RPBE gives Sn at the Cu/SiO$_2$ coincidence phase boundary, (111) plane of Cu against the O-terminated (0001) plane of α-quartz SiO$_2$ (1 solute per 0.66 nm², 4:1 surface unit cell match, twist angle 0°, SiO$_2$ strain 2.8% and 2.8%) (remark: the same calculation in r2SCAN missed its lab check; an idealized interface, with no sites tried inside the SiO2; the conductor would break within itself first; the bare oxygen-rich face may have a lower form) a free-surface minus interface segregation energy per solute atom (Rice-Wang, negative = embrittling), with the solute on the Cu fracture surface of -0.88 eV.
PBEsol predicts that Cl-for-Ru substitution at the Σ9 (221)[1$\bar{1}$0] STGB of CsCl-type RuAl (one segregated atom for every 0.80 nm² of boundary) (remark: not checked against measurements) has a Rice-Wang ΔW$_{sep}$ per solute, most favorable free-surface site on either side of the fracture (< 0 embrittling) of -4.42 eV.
RPBE gives F-doped Σ11 (332)[1$\bar{1}$0] symmetric tilt grain boundary in bcc Mo (one segregated atom for every 0.93 nm² of boundary) (remark: only its sign in r2SCAN was checked against measurements) a Rice-Wang ΔW$_{sep}$ per solute, most favorable free-surface site on either side of the fracture (< 0 embrittling) of -3.54 eV.
r2SCAN gives an interstitial H solute at the [1$\bar{1}$0] Σ11 (113) symmetric tilt grain boundary in C1 NiSi$_2$ (one segregated atom for every 0.72 nm² of boundary) (remark: not checked against measurements) a Rice-Wang ΔW$_{sep}$ per solute, no solute migration to a better surface site after cleavage (< 0 embrittling) of -0.37 eV, a change in the Griffith work of interfacial separation due to the solute (solute left at the site where cleavage finds it) of -0.08 J m⁻² and an interstitial-solute surface segregation energy, bulk NiSi$_2$ reference, as-cleaved solute position (negative for favorable segregation) of -1.59 eV.
r2SCAN predicts that Mg at the Σ11 (113)[1-10] symmetric tilt grain boundary in fcc Al (one solute atom per 0.93 nm²) (remark: only its sign was checked against measurements) has a Rice-Wang ΔW$_{sep}$ per solute, most favorable free-surface site on either side of the fracture (< 0 embrittling) of -0.24 eV and a W$_{sep}$(segregated) − W$_{sep}$(clean), solute at the lowest-energy site on either fracture surface of -0.04 J m⁻².
r2SCAN predicts that Ta at the coincidence interface of Ru(0001) with Ta-terminated WC-type TaN(0001) (1 solute per 1.01 nm², 16:13 surface unit cell match, twist angle 13.9°, TaN strain 2.2% and 2.2%) (remark: this method missed its lab check; an idealized interface, with no sites tried inside the TaN; the host has moments that may be an artifact; the conductor would break within itself first) has a free-surface minus interface segregation energy per solute atom (Rice-Wang, negative = embrittling), with the solute on the TaN fracture surface of 1.92 eV and a ΔW$_{sep}$ (solute on the TaN fracture surface) of 0.30 J m⁻².
r2SCAN predicts that Co substituting for Ni at the Σ3 (112)[1-10] symmetric tilt grain boundary in CsCl-type NiAl (one solute atom per 0.80 nm²) (remark: not checked against measurements) has a Rice-Wang ΔW$_{sep}$ per solute, most favorable free-surface site on either side of the fracture (< 0 embrittling) of -0.05 eV, a W$_{sep}$(segregated) − W$_{sep}$(clean), solute at the lowest-energy site on either fracture surface of -0.01 J m⁻² and a solute segregation energy to the free surface of NiAl, substitutional bulk reference, most favourable site on either fracture surface (negative favours segregation) of -0.09 eV.
PBEsol gives interstitial C at the coincidence interface of Al3Sc(111) with Si-terminated 3C-SiC(111) (one solute atom per 1.16 nm², matched at 4:13 surface cells, rotated by 13.9°, SiC strained by 4.1% and 4.1%) (remark: the same calculation in r2SCAN missed its lab check; an idealized interface, with no sites tried inside the SiC; the conductor would break within itself first) a free-surface minus interface segregation energy per solute atom (Rice-Wang, negative = embrittling), with the solute on the Al$_3$Sc fracture surface of -0.16 eV.
r2SCAN gives P at the (20-21)[1-210] symmetric tilt grain boundary in hcp Ru (one solute atom per 0.72 nm²) (remark: only its sign was checked against measurements; the host has moments that may be an artifact) a Rice-Wang ΔW$_{sep}$ per solute, no solute migration to a better surface site after cleavage (< 0 embrittling) of -1.19 eV and a change in the Griffith work of interfacial separation due to the solute (solute left at the site where cleavage finds it) of -0.27 J m⁻².
RPBE gives Cu segregant at the Ti-terminated Al(111)/TiN(111) coincidence interface (1 solute per 0.90 nm², 13:12 surface unit cell match, twist angle 16.1°, TiN strain -1.7% and -1.7%) (remark: the same calculation in r2SCAN missed its lab check; an idealized interface, with no sites tried inside the TiN; the fracture surfaces are metastable; a lower, rearranged form isn't counted; the conductor would break within itself first) a free-surface minus interface segregation energy per solute atom (Rice-Wang, negative = embrittling), with the solute on the Al fracture surface of 0.08 eV.
r2SCAN gives phosphorus substituted for aluminum at the (101)[010] symmetrical tilt grain boundary in theta-CuAl$_2$ (one segregated atom for every 0.92 nm² of boundary) (remark: not checked against measurements; a lower structure of the clean boundary exists) a Rice-Wang ΔW$_{sep}$ per solute, no solute migration to a better surface site after cleavage (< 0 embrittling) of -0.28 eV, a change in the Griffith work of interfacial separation due to the solute (solute left at the site where cleavage finds it) of -0.05 J m⁻² and a FS segregation energy of the solute from a substitutional site in bulk CuAl$_2$, solute remaining at the site exposed by cleavage (negative = bound) of -0.53 eV.
r2SCAN predicts that interstitial oxygen at the coincidence boundary between RuAl(110) and the N-terminated TiN(111) surface (1 solute per 1.64 nm², 13:21 surface unit cell match, twist angle 11.3°, TiN strain 1.7% and -1.2%) (remark: this method missed its lab check; an idealized interface, with no sites tried inside the TiN; the host has moments that may be an artifact) has a free-surface minus interface segregation energy per solute atom (Rice-Wang, negative = embrittling), with the solute on the TiN fracture surface of 0.77 eV and a ΔW$_{sep}$ (solute on the TiN fracture surface) of 0.08 J m⁻².
r2SCAN gives Zr at the Cu(111)/TaN(0001) coincidence interface with N-terminated WC-type TaN (1 solute per 0.66 nm², 4:3 surface unit cell match, twist angle 30°, TaN strain -0.6% and -0.6%) (remark: this method missed its lab check; an idealized interface, with no sites tried inside the TaN; the two sides sheared, so it depends on the coverage; the fracture surfaces are metastable) a free-surface minus interface segregation energy per solute atom (Rice-Wang, negative = embrittling), with the solute on the TaN fracture surface of -1.51 eV and a ΔW$_{sep}$ (solute on the TaN fracture surface) of -0.36 J m⁻².
r2SCAN gives the t-MoSi$_2$(110)/Si-terminated 3C-SiC(111) coincidence interface containing interstitial N (1 solute per 0.71 nm², 4:9 surface unit cell match, twist angle 0.1°, SiC strain -2% and -2.3%) (remark: this method missed its lab check; an idealized interface, with no sites tried inside the SiC; includes a transfer of charge that parted faces wouldn't have) a free-surface minus interface segregation energy per solute atom (Rice-Wang, negative = embrittling), with the solute on the SiC fracture surface of 0.32 eV and a ΔW$_{sep}$ (solute on the SiC fracture surface) of 0.07 J m⁻².
PBEsol gives P_Si at the Σ3 (112)[1$\bar{1}$0] STGB in fluorite-structured CoSi$_2$ (one segregated atom for every 1.04 nm² of boundary) (remark: not checked against measurements; the fracture surfaces are metastable) a Rice-Wang ΔW$_{sep}$ per solute, most favorable free-surface site on either side of the fracture (< 0 embrittling) of -0.58 eV.
PBEsol predicts that Al at the Σ27 (115)[1-10] symmetric tilt grain boundary in fcc Cu (one solute atom per 1.00 nm²) (remark: only its sign in r2SCAN was checked against measurements) has a Rice-Wang ΔW$_{sep}$ per solute, most favorable free-surface site on either side of the fracture (< 0 embrittling) of -0.05 eV.